ωB97M-V/SMD//B3LYP-D4 run on aqueous-phase hydrolysis of the Al-Sb linkage by H3O⁺ in the Al(OH)2(H2O)-SbH2 cluster representing AlSb, microsolvated by 3 additional H2O, c(etchant) = 1 mol/L, bond hydrolysis (remark: this method missed its lab check; the metal has fewer neighbors than in many solids, so may react far more easily than its film; the metal may hold too few waters; ωB97M-V's barriers on metals are below measured ones) finished: free energy of activation ΔG_act (25 °C, max. rise from reactants or any prior minimum) = 23.6 kJ mol⁻¹, log10 of the reaction rate per bond in 1/s from the Eyring equation at 25 °C with 1 M etchant = 8.7
ωB97M-V/C-PCM//B3LYP-D4 run on wet-etch step in which aqueous H2O2 breaks the Nb-O bond of the Nb2O5 cluster model NbO(OH)2-ONbO(OH)2 while keeping its own O-O bond, 3 additional explicit water molecules, 1 M etchant, pathway in which the metal first binds the incoming group (remark: this method missed its lab check; another path, with a much lower barrier, may be taken instead; rough, as its top isn't a saddle; the metal has fewer neighbors than in many solids, so may react far more easily than its film; the metal may hold too few waters; ωB97M-V's barriers on metals are below measured ones; forms with a further bridge, which can be much lower, were left out) finished: free energy of activation ΔG_act (25 °C, max. rise from reactants or any prior minimum) = 44.8 kJ mol⁻¹, log10 of the reaction rate per bond in 1/s from the Eyring equation at 25 °C with 1 M etchant = 4.9
r2SCAN-D4/SMD//B3LYP-D4 run on scission of the silicon–oxygen bond of Si(OH)3-OC2H5, a cluster model of deposited SiO2, by HF in water, plus 3 explicit H2O, etchant conc. 1 M, proceeding associatively on a path other than the lowest found (remark: this method missed its lab check) finished: free energy of activation ΔG_act (25 °C, max. rise from reactants or any prior minimum) = 58.1 kJ mol⁻¹
ωB97M-V/SMD//B3LYP-D4 run on oxidative attack of H2O2 on the In–As bond of the In(OH)2(H2O)–AsH2 cluster model of InAs in water, 1 further explicit water, etchant at 1 mol/L, an alternative to the lowest path found, multistep oxidation (remark: this method missed its lab check; probably too high, as this functional overestimates saddles with a long O-O bond; the metal has fewer neighbors than in many solids, so may react far more easily than its film; the metal may hold too few waters; ωB97M-V's barriers on metals are below measured ones) finished: free energy of activation ΔG_act (25 °C, max. rise from reactants or any prior minimum) = 122.0 kJ mol⁻¹
r2SCAN-D4/SMD//B3LYP-D4 run on reaction of the OH⁻ anion with Si(OSiH3)(OH)2–OSiH3 (model compound for SiO2) that cleaves the Si–O linkage in water, 1 extra explicit H2O, etchant concentration 1 mol/L, stepwise via adduct (remark: this method missed its lab check; with so few waters the barrier may be far off) finished: free energy of activation ΔG_act (25 °C, max. rise from reactants or any prior minimum) = 52.8 kJ mol⁻¹, log10 of the reaction rate per bond in 1/s from the Eyring equation at 25 °C with 1 M etchant = 3.5
ωB97M-V/C-PCM//B3LYP-D4 run on aqueous cleavage of the Si-O bond of Si(OH)-O at a corner of the cube Si8O12, whose other corners bear H (a cluster model of SiO2) by water (helped by H3PO4), 3 extra explicit H2O, [etchant] = 1 M, direct, adduct-free alternative to the lowest pathway found (remark: this method missed its lab check) finished: free energy of activation ΔG_act (25 °C, max. rise from reactants or any prior minimum) = 99.0 kJ mol⁻¹
ωB97M-V/SMD//B3LYP-D4 run on the aqueous cleavage of the In-O bond of InF2(H2O)-OIn(OH)2(H2O) (a cluster model of In2O3) by acid hydrolysis with H3O⁺, 3 further explicit waters, etchant at 1 mol/L, hydrolysis (remark: this method missed its lab check; the metal has fewer neighbors than in many solids, so may react far more easily than its film; the metal may hold too few waters; ωB97M-V's barriers on metals are below measured ones; forms with a further bridge, which can be much lower, were left out) finished: free energy of activation ΔG_act (25 °C, max. rise from reactants or any prior minimum) = 49.4 kJ mol⁻¹, log10 of the reaction rate per bond in 1/s from the Eyring equation at 25 °C with 1 M etchant = 4.1
ωB97M-V/C-PCM//B3LYP-D4 run on cleavage of the Si–Si bond in the Si cluster model SiH(SiH3)2-SiH3 by aqueous OH⁻, 2 added explicit waters, c(etchant) = 1 mol/L, along the associative path (remark: this method missed its lab check) finished: free energy of activation ΔG_act (25 °C, max. rise from reactants or any prior minimum) = 38.1 kJ mol⁻¹, log10 of the reaction rate per bond in 1/s from the Eyring equation at 25 °C with 1 M etchant = 6.1
ωB97M-V/C-PCM//B3LYP-D4 run on Ti–O bond cleavage in Ti(OH)3-OTi(OH)3 (a cluster model of TiO2) by HF in aqueous solution, 6 additional explicit water molecules, 1 M etchant, pathway in which the metal first binds the incoming group (remark: this method missed its lab check; the metal has fewer neighbors than in many solids, so may react far more easily than its film; the metal may hold too few waters; ωB97M-V's barriers on metals are below measured ones; forms with a further bridge, which can be much lower, were left out) finished: free energy of activation ΔG_act (25 °C, max. rise from reactants or any prior minimum) = 57.5 kJ mol⁻¹, log10 of the reaction rate per bond in 1/s from the Eyring equation at 25 °C with 1 M etchant = 2.7
PBE0-D3(BJ)/SMD//B3LYP-D4 run on In–N bond cleavage in InCl2(H2O)-NHIn(OH)2(H2O) (a cluster model of InN) by HF in aqueous solution, 3 additional explicit water molecules, 1 M etchant, pathway in which the metal first binds the incoming group (remark: this method missed its lab check; the metal has fewer neighbors than in many solids, so may react far more easily than its film; the metal may hold too few waters; ωB97M-V's barriers on metals are below measured ones; forms with a further bridge, which can be much lower, were left out) finished: free energy of activation ΔG_act (25 °C, max. rise from reactants or any prior minimum) = 60.7 kJ mol⁻¹, log10 of the reaction rate per bond in 1/s from the Eyring equation at 25 °C with 1 M etchant = 2.2
ωB97M-V/SMD//B3LYP-D4 run on hydrolysis of the Si–N bond in the SiCN cluster model Si(NH2)3-N(CH3)SiH3 by H2O in aqueous solution, competing associative path, not the lowest found, 3 extra explicit waters, pure water (remark: this method missed its lab check; ωB97M-V's Si-N barriers are far below those from measured etch rates) finished: free energy of activation ΔG_act (25 °C, max. rise from reactants or any prior minimum) = 88.3 kJ mol⁻¹
r2SCAN-D4/SMD//B3LYP-D4 run on aqueous oxidation of the Si-Ge bond of Si(OH)-Ge at a corner of a ten-atom cage cut from silicon and capped with H, as on a (111) face, with Si elsewhere (a cluster model of SiGe) by HO2⁻, 1 M etchant, +3 explicit H2O, multi-step oxidation (remark: this method missed its lab check; ωB97M-V's barriers for Ge and SiGe are far above those from measured etch rates) finished: free energy of activation ΔG_act (25 °C, max. rise from reactants or any prior minimum) = 46.2 kJ mol⁻¹, log10 of the reaction rate per bond in 1/s from the Eyring equation at 25 °C with 1 M etchant = 4.7
LC-ωPBE-D3(BJ)/SMD//B3LYP-D4 run on Si–O scission in Si(OH)3-OH(aq) by F⁻(aq), no added explicit water, 1 mol L⁻¹ etchant, associative reaction path (remark: this method missed its lab check; with so few waters the barrier may be far off) finished: free energy of activation ΔG_act (25 °C, max. rise from reactants or any prior minimum) = 65.3 kJ mol⁻¹, log10 of the reaction rate per bond in 1/s from the Eyring equation at 25 °C with 1 M etchant = 1.3
LC-ωPBE-D3(BJ)/SMD//B3LYP-D4 run on the aqueous cleavage of the Si-Si bond of Si(NH2)3-SiH3 (a cluster model of silicon-rich nitride) by HF2⁻, 3 further explicit waters, etchant at 1 mol/L, associative path (remark: this method missed its lab check; probably overstates the barrier, as another protonated group would leave first; a lower path may exist) finished: free energy of activation ΔG_act (25 °C, max. rise from reactants or any prior minimum) = 71.8 kJ mol⁻¹, log10 of the reaction rate per bond in 1/s from the Eyring equation at 25 °C with 1 M etchant = 0.2
ωB97M-V/SMD//B3LYP-D4 run on reaction of the OH⁻ anion with WO2(OH)–OWO2OH (model compound for WO3) that cleaves the W–O linkage in water, microsolvated by 3 additional H2O, c(etchant) = 1 mol/L, bond hydrolysis (remark: this method missed its lab check; the vibrations don't confirm a saddle; the metal has fewer neighbors than in many solids, so may react far more easily than its film; the metal may hold too few waters; ωB97M-V's barriers on metals are below measured ones; forms with a further bridge, which can be much lower, were left out) finished: free energy of activation ΔG_act (25 °C, max. rise from reactants or any prior minimum) = 35.6 kJ mol⁻¹, log10 of the reaction rate per bond in 1/s from the Eyring equation at 25 °C with 1 M etchant = 6.6
r2SCAN-D4/SMD//B3LYP-D4 run on H3O⁺-promoted acid hydrolysis of the B–O bond of the B(OH)2–OSi(OH)3 cluster in water (model of borosilicate glass), plus 6 explicit H2O, etchant conc. 1 M, proceeding associatively on a path other than the lowest found (remark: this method missed its lab check; probably too high, as the hydronium must stay beside the bond) finished: free energy of activation ΔG_act (25 °C, max. rise from reactants or any prior minimum) = 44.9 kJ mol⁻¹
ωB97M-V/SMD//B3LYP-D4 run on wet-etch step in which aqueous F⁻ breaks the Si-H bond on silicon (modeled as the cluster SiH(SiH3)2-H), 6 extra explicit H2O, [etchant] = 1 M, direct, adduct-free alternative to the lowest pathway found (remark: this method missed its lab check) finished: free energy of activation ΔG_act (25 °C, max. rise from reactants or any prior minimum) = 115.8 kJ mol⁻¹
LC-ωPBE-D3(BJ)/SMD//B3LYP-D4 run on oxidative attack of H2O2 on the In–P bond of the In(OH)2(H2O)–PH2 cluster model of InP in water, 4 further explicit waters, etchant at 1 mol/L, a second alternative to the lowest path found, multistep oxidation (remark: this method missed its lab check; the metal has fewer neighbors than in many solids, so may react far more easily than its film; the metal may hold too few waters; ωB97M-V's barriers on metals are below measured ones) finished: free energy of activation ΔG_act (25 °C, max. rise from reactants or any prior minimum) = 164.7 kJ mol⁻¹
ωB97M-V/SMD//B3LYP-D4 run on H3PO4-mediated Si–O bond hydrolysis in Si(OSiH3)2(OH)–OH (SiO2 cluster model) in water, plus 3 explicit H2O, etchant conc. 1 M, proceeding associatively on a path other than the lowest found (remark: this method missed its lab check) finished: free energy of activation ΔG_act (25 °C, max. rise from reactants or any prior minimum) = 81.8 kJ mol⁻¹
ωB97M-V/C-PCM//B3LYP-D4 run on wet-chemical oxidation of the Si-C bond of Si(OH)2F-CH3 (low-k organosilicate cluster model) by aqueous HO2⁻, 1 M etchant, +3 explicit H2O, multi-step oxidation (remark: this method missed its lab check; probably too high, as this functional overestimates saddles with a long O-O bond) finished: free energy of activation ΔG_act (25 °C, max. rise from reactants or any prior minimum) = 132.8 kJ mol⁻¹, log10 of the reaction rate per bond in 1/s from the Eyring equation at 25 °C with 1 M etchant = -10.5
ωB97M-V/C-PCM//B3LYP-D4 run on aqueous-phase hydrolysis of the Si-Ge linkage by H3O⁺ in the SiH(OH)2-GeH3 cluster representing SiGe, plus 3 explicit H2O, etchant conc. 1 M, proceeding associatively on a path other than the lowest found (remark: this method missed its lab check; a structure keeps a stray imaginary mode; probably too high, as the hydronium must stay beside the bond; ωB97M-V's barriers for Ge and SiGe are far above those from measured etch rates) finished: free energy of activation ΔG_act (25 °C, max. rise from reactants or any prior minimum) = 148.2 kJ mol⁻¹
ωB97M-V/C-PCM//B3LYP-D4 run on aqueous cleavage of the Si-O bond of SiF2-O in the ring SiF2O(SiH2O)3 (a cluster model of SiO2) by H3PO4, 3 added explicit waters, c(etchant) = 1 mol/L, along the associative path (remark: this method missed its lab check) finished: free energy of activation ΔG_act (25 °C, max. rise from reactants or any prior minimum) = 63.2 kJ mol⁻¹, log10 of the reaction rate per bond in 1/s from the Eyring equation at 25 °C with 1 M etchant = 1.7
ωB97M-V/SMD//B3LYP-D4 run on Hf–O bond cleavage in Hf(OH)3-OHf(OH)3 (a cluster model of HfO2) by H3PO4 in aqueous solution, no added explicit water, 1 mol L⁻¹ etchant, pathway initiated by coordination of the incoming group at the metal (remark: this method missed its lab check; the metal has fewer neighbors than in many solids, so may react far more easily than its film; the metal may hold too few waters; ωB97M-V's barriers on metals are below measured ones; forms with a further bridge, which can be much lower, were left out) finished: maximum Gibbs energy rise from the reactants or any on- or off-path minimum to a later transition state at 25 °C = 64.8 kJ mol⁻¹, log10 of the reaction rate per bond in 1/s from the Eyring equation at 25 °C with 1 M etchant = 1.4
r2SCAN-D4/SMD//B3LYP-D4 run on Si–O scission (cluster: Si(CH3)(OH)2-OSiH3, model for: low-k OSG, etchant: aq. HF2⁻), 1 extra explicit H2O, etchant concentration 1 mol/L, stepwise via adduct (remark: this method missed its lab check; with so few waters the barrier may be far off) finished: free energy of activation ΔG_act (25 °C, max. rise from reactants or any prior minimum) = 49.8 kJ mol⁻¹, log10 of the reaction rate per bond in 1/s from the Eyring equation at 25 °C with 1 M etchant = 4.1
ωB97M-V/SMD//B3LYP-D4 run on the aqueous cleavage of the Si-O bond of Si(CH3)2-O in the ring Si(CH3)2O(SiH2O) (a cluster model of a low-k organosilicate) by OH⁻, 3 further explicit waters, etchant at 1 mol/L, direct path with no adduct (remark: this method missed its lab check) finished: free energy of activation ΔG_act (25 °C, max. rise from reactants or any prior minimum) = 36.9 kJ mol⁻¹, log10 of the reaction rate per bond in 1/s from the Eyring equation at 25 °C with 1 M etchant = 6.3, log_10 of the per-bond second-order Eyring rate constant (M⁻¹ s⁻¹) at 25 °C in the dilute limit = 6.3
LC-ωPBE-D3(BJ)/SMD//B3LYP-D4 run on reaction of the OH⁻ anion with Si(OSiH3)F2–OSiH3 (model compound for SiO2) that cleaves the Si–O linkage in water, plus 6 explicit H2O, etchant conc. 1 M, proceeding associatively on a path other than the lowest found (remark: this method missed its lab check) finished: free energy of activation ΔG_act (25 °C, max. rise from reactants or any prior minimum) = 74.3 kJ mol⁻¹
ωB97M-V/SMD//B3LYP-D4 run on HF2⁻ attack on Si(SiH3)3–Cl (molecular model of silicon after a halogen etch) in water with rupture of the Si–Cl bond, 6 added explicit waters, c(etchant) = 1 mol/L, along the associative path (remark: this method missed its lab check; rough, as its top isn't a saddle) finished: free energy of activation ΔG_act (25 °C, max. rise from reactants or any prior minimum) = 44.8 kJ mol⁻¹, log10 of the reaction rate per bond in 1/s from the Eyring equation at 25 °C with 1 M etchant = 4.9, log_10 of the per-bond second-order Eyring rate constant (M⁻¹ s⁻¹) at 25 °C in the dilute limit = 4.9
r2SCAN-D4/SMD//B3LYP-D4 run on Ge–Si bond cleavage in GeH2F-SiH3 (a cluster model of SiGe) by HF in aqueous solution, 3 extra explicit H2O, [etchant] = 1 M, direct route, no adduct (remark: this method missed its lab check; ωB97M-V's barriers for Ge and SiGe are far above those from measured etch rates) finished: free energy of activation ΔG_act (25 °C, max. rise from reactants or any prior minimum) = 151.6 kJ mol⁻¹, log10 of the reaction rate per bond in 1/s from the Eyring equation at 25 °C with 1 M etchant = -13.8
DLPNO-CCSD(T)/CBS//B3LYP-D4 plus ωB97M-V/SMD solvation run on the aqueous oxidation of the Si-C bond of Si(OH)F2-CH3 (a cluster model of a low-k organosilicate) by HO2⁻, 3 further explicit waters, etchant at 1 mol/L, multistep oxidation (remark: this method missed its lab check) finished: free energy of activation ΔG_act (25 °C, max. rise from reactants or any prior minimum) = 97.3 kJ mol⁻¹, log10 of the reaction rate per bond in 1/s from the Eyring equation at 25 °C with 1 M etchant = -4.3
ωB97M-V/C-PCM//B3LYP-D4 run on water-induced Si–Si bond scission in the SiH(SiH3)2-SiH3 cluster model of silicon in aqueous solution, competing associative path, not the lowest found, 4 extra explicit waters, pure water (remark: this method missed its lab check) finished: free energy of activation ΔG_act (25 °C, max. rise from reactants or any prior minimum) = 162.9 kJ mol⁻¹
r2SCAN-D4/SMD//B3LYP-D4 run on the aqueous cleavage of the Zn-Se bond of Zn(OH)(H2O)2-SeH (a cluster model of ZnSe) by HBr, 3 further explicit waters, etchant at 1 mol/L, its parts already together, an alternative to the lowest path found, direct path with no adduct (remark: this method missed its lab check; the metal has fewer neighbors than in many solids, so may react far more easily than its film; the metal may hold too few waters; ωB97M-V's barriers on metals are below measured ones) finished: free energy of activation ΔG_act (25 °C, max. rise from reactants or any prior minimum) = 58.1 kJ mol⁻¹
PBE0-D3(BJ)/SMD//B3LYP-D4 run on aqueous-phase hydrolysis of the Ge-Si linkage by H3O⁺ in the GeH2(OH)-SiH3 cluster representing SiGe, 3 extra explicit H2O, [etchant] = 1 M, direct route, no adduct (remark: this method missed its lab check; probably too high, as the hydronium must stay beside the bond; ωB97M-V's barriers for Ge and SiGe are far above those from measured etch rates) finished: free energy of activation ΔG_act (25 °C, max. rise from reactants or any prior minimum) = 191.3 kJ mol⁻¹, log10 of the reaction rate per bond in 1/s from the Eyring equation at 25 °C with 1 M etchant = -20.7